Computed values

Calculations on an O atom occupying a C lattice site (O_C) (site 2 of 2) in Y2C2Se (space group P-1, #2) (1 of 12 replaced) with OFR2 yield a N(E) within ~0.4 eV of EF of 0.284 states/eV per atom.
With r²SCAN, we obtain for the (11-20) surface of LaNiGa (space group P63/mmc) (4.3 Å film) a workfunction of 3.5 eV.
Calculations on a neutral Al-site vacancy (V_Al) in TaCoAl2 (space group P4/mmm, #123) (32-site supercell, all Δμ = 0 relative to the elemental phases) with rev-vdW-DF2 (remark: doubtful: it includes the strain energy of another functional's geometry) yield a defect formation energy of 3.1 eV.
With HSE12s, we obtain for a Cu atom occupying a Ru lattice site (Cu_Ru) (next to 1 In, 7 Nb and 6 Ru) in Nb3Ru4In (space group R-3m, #166) (1 of 16 replaced) a N(E) within ~0.4 eV of EF of 0.377 states/eV per atom.
Calculations on MgCu4P2 (space group P42/mnm, #136) with vdW-DF-C09 yield a N(E) within ~0.4 eV of EF of 0.158 states/eV per atom.
Calculations on a Ti atom occupying a Ni lattice site (Ti_Ni) in ε-FeSi-type nickel monosilicide (1 of 16 replaced) with MGGAC (remark: doubtful: the average over energy may be far from the value at the Fermi level itself, and can even change the other way) yield a N(E) within ~0.4 eV of EF of 0.300 states/eV per atom.
Calculations on a neutral P-site vacancy (V_P) (site 2 of 3) in Ga3Al3P5As (space group P2, #3) (24-site supercell, all Δμ = 0 relative to the elemental phases) with LDA (remark: doubtful: it includes the strain energy of another functional's geometry) yield a defect formation energy of 3.8 eV.
Calculations on FeW3B4 (space group Pc) with r²SCAN yield a W–neighbour distance averaged over the 7 closest atoms of 2.329 Å and a Fe–neighbour distance averaged over the 7 closest atoms of 2.310 Å.